monoclinic hafnia, Lu–F defect pair (LuHf–FO), charge state 0, at the O site coordinated by 3 Hf at 2.04–2.14 Å; DFT (r2SCAN) (remark: such values missed their lab check); initial-state ΔEB(O 1s) w.r.t. perfect crystal (one atom at r = 3.3 Å from defect center, higher-valued of 2 site types at this r): 0.07 eV; initial-state shift in O 1s core-electron binding energy (ΔCEBE) from its perfect-crystal value, for a single atom 3.4 Å from the defect center: 0.06 eV; initial-state O 1s core-level binding-energy shift relative to the perfect crystal, averaged over 3 atoms 3.6 Å from the defect center: 0.07 eV; initial-state shift in O 1s core-electron binding energy (ΔCEBE) from its perfect-crystal value, for a single atom 4.8 Å from the defect center: 0.20 eV; initial-state shift in O 1s core-electron binding energy (ΔCEBE) from its perfect-crystal value, for a single atom 5.0 Å from the defect center: 0.22 eV
monoclinic zirconium dioxide, N–Ge defect pair (NO–GeZr), charge state +1, at the O site coordinated by 3 Zr at 2.05–2.16 Å; DFT (r2SCAN) (remark: such values missed their lab check); initial-state shift in O 1s core-electron binding energy (ΔCEBE) from its perfect-crystal value, for a single atom 2.1 Å from the defect center: 2.12 eV; initial-state shift in O 1s core-electron binding energy (ΔCEBE) from its perfect-crystal value, for a single atom 2.2 Å from the defect center: 0.45 eV; initial-state shift in O 1s core-electron binding energy (ΔCEBE) from its perfect-crystal value, for a single atom 2.4 Å from the defect center: 0.71 eV; initial-state shift in O 1s core-electron binding energy (ΔCEBE) from its perfect-crystal value, for a single atom 2.6 Å from the defect center: 0.40 eV; initial-state shift in O 1s core-electron binding energy (ΔCEBE) from its perfect-crystal value, for a single atom 2.8 Å from the defect center: -0.56 eV; initial-state ΔEB(O 1s), defective minus perfect crystal, for a single atom 3.1 Å from the defect centre (lower signed value of 2 site types there): 0.25 eV